At the r2SCAN level, P on Si's site next to P on Si's site in beta-Si3N4 in P63/m (net spin 1 μB at charge +1 and 0 μB at charge 0, in a metastable form at charge 0) (remark: one charge is never the lowest (negative U); from an extrapolated curve; such barriers missed their lab check, and real ones can be far lower) shows a classical barrier to hole trapping by the defect in charge state 0, from configuration-coordinate curves of 0.30 eV.

At the r2SCAN ΔSCF on r2SCAN+rVV10 geometries level, a surface Si atom (bonded to 3 Si, and to N of the adsorbate; 0.4 Å below the adsorbate-free surface's top heavy atom) beside reacted SiH2(NEt2)2 (split into C4H12NSi (on Si) and C4H10N (on Si)) on pristine p(2×2)-reconstructed Si(100) with buckled dimers (θ = 0.42 nm⁻²) (remark: its lab check passed, but had no case like this; other products may be lower) shows a Si 2p3/2 binding energy (referenced to the vacuum level of the adsorbate-free surface, calibrated to one measured line) of 105.14 eV, a Si 2p3/2 CLS relative to the substrate component of 0.89 eV, an initial-state contribution to the Si 2p3/2 core-level shift relative to the substrate peak of 0.80 eV and a final-state term of ΔE_B(Si 2p3/2) relative to the substrate peak of 0.09 eV.

According to r2SCAN+rVV10, one HF molecule in amorphous GeSe2 (at one cell's lowest site, centred 2.66 Å from the nearest atom of the undisturbed glass, closest contact H to Se 2.13 Å) (remark: not checked against measurements; a learned potential made the glass) has a solution energy (relative to the free gas, negative if bound) of -0.45 eV and an E_sol(with ZPE) − E_sol(without ZPE) of 0.05 eV.

At the r2SCAN level, an O atom (bonded to 4 Ga; 3.42 Å from the defect) at an O vacancy holding two H (charge +2; as one H on metal and a hydroxyl; the missing O was bonded to 3 Ga; nearest metals Ga at 1.9 Å, Ga at 2.3 Å, Ga at 2.5 Å, Ga at 2.7 Å and Ga at 2.9 Å) in Ga2O3 in the amorphous state (remark: such values missed their lab check; a learned potential made the glass) shows a nuclear quadrupole coupling constant C_Q of ¹⁷O of 2.44 MHz and a η (EFG) of 0.56.